Calculated properties

PBE gives ZrTiNb2Si4 (Pmmn, orthorhombic) (superlattice with a 2 + 2 repeat) a N(E) within ~0.4 eV of EF of 0.494 states/eV per atom.
PBE predicts that Fe2CoNiB4 (Pm) (1 + 1 superlattice) has a N(E) within ~0.4 eV of EF of 0.573 states/eV per atom and a largest local magnetic moment (spin contribution) of 0.883 μ_B.
LDA gives HfTiC2 (P-6m2, hexagonal) a N(E) within ~0.4 eV of EF of 0.148 states/eV per atom.
rev-vdW-DF2 gives MnSSe (P2/m, monoclinic) a N(E) within ~0.4 eV of EF of 0.514 states/eV per atom, a DOS spin polarization near EF of -22.05 % and a largest local magnetic moment (spin contribution) of 2.737 μ_B.
PBEsol predicts that AlB2-type titanium diboride (P6/mmm, hexagonal) has a N(E) within ~0.4 eV of EF of 0.131 states/eV per atom.
LDA (VWN) predicts that TiNbCo2Pt2Al2 (Pmmm, orthorhombic) (superlattice with a 2 + 2 repeat) (remark: doubtful: the average over energy may be far from the value at the Fermi level itself, and can even change the other way) has a N(E) within ~0.4 eV of EF of 1.002 states/eV per atom.
PW91 predicts that BaLaAl2Si2 (P6mm) (1 + 1 superlattice) has a N(E) within ~0.4 eV of EF of 0.541 states/eV per atom.
LDA predicts that PdPtAu2 (P-6m2, hexagonal) (superlattice with a 3 + 3 repeat) (remark: doubtful) has a N(E) within ~0.4 eV of EF of 0.644 states/eV per atom.
PBEsol gives Cu3TeSe (Pmm2, orthorhombic) (superlattice with a 3 + 3 repeat) a N(E) within ~0.4 eV of EF of 0.415 states/eV per atom.
LDA gives Ga3AlN2SbP (Pm) (2 + 2 superlattice) a N(E) within ~0.4 eV of EF of 0.174 states/eV per atom.
PBE predicts that YAl2Ge2 (P-3m1, trigonal) has a N(E) within ~0.4 eV of EF of 0.299 states/eV per atom.
LDA (VWN) predicts that Fe2MnCoPd2Ni2 (Pmmm) (1 + 1 superlattice) has a N(E) within ~0.4 eV of EF of 1.102 states/eV per atom, a DOS spin polarization near EF of -15.27 % and a largest local magnetic moment (spin contribution) of 2.829 μ_B.
PBE gives Ti2PBr (P-6m2, hexagonal) a N(E) within ~0.4 eV of EF of 0.530 states/eV per atom.
PBEsol predicts that TiPdPtNiSi4 (Pm, monoclinic) (superlattice with a 1 + 1 repeat) (remark: doubtful: the average over energy may be far from the value at the Fermi level itself, and can even change the other way) has a N(E) within ~0.4 eV of EF of 0.544 states/eV per atom.
PBEsol predicts that In2NAs (P-4m2) has a N(E) within ~0.4 eV of EF of 0.210 states/eV per atom.
PBE predicts that HfZrW2N4 (P-3m1, trigonal) (superlattice with a 1 + 1 repeat) has a N(E) within ~0.4 eV of EF of 0.316 states/eV per atom.